At the r²SCAN level, trigonal KCsAsF6 (No. 156) (remark: without LO-TO splitting) shows a top zone-centre optical mode of 515 cm-1.